With r²SCAN+U+rVV10, we obtain for TlCaTiBr6 (C2/c) a calculated direct band gap of 1.62 eV and a calculated band gap in the presence of spin-orbit coupling of 1.57 eV.
With hybrid DFT (HSE06), we obtain for manganese(II) bisulfate (P2_1/c, #14) a largest absolute integrated magnetization in any Mn atomic sphere of 4.30 μ_B.
Calculations on Ti3NbGa2N2 (P3m1) with DFT (r2SCAN) yield an imaginary part of the dielectric constant due to interband transitions at 0.5 eV of 51, an imaginary part of the dielectric constant due to interband transitions at 0.75 eV of 29, an imaginary part of the dielectric constant due to interband transitions at 1 eV of 31, an imaginary part of the dielectric constant due to interband transitions at 1.25 eV of 29, an imaginary part of the dielectric constant due to interband transitions at 1.5 eV of 22 and an imaginary part of the dielectric constant due to interband transitions at 2 eV of 22.
Calculations on MnCuZn4 (P4/mmm, #123) with DFT (r2SCAN) yield a Mn 3d PDOS per atom integrated over occupied states of 5.8, an EF-referenced center of mass of the occupied Mn 3d partial DOS of -3.17 eV, a Cu 3d PDOS per atom integrated over occupied states of 9.8, an EF-referenced center of mass of the occupied Cu 3d partial DOS of -3.52 eV, a Zn 3d PDOS per atom integrated over occupied states of 10 and an EF-referenced center of mass of the occupied Zn 3d partial DOS of -7.88 eV.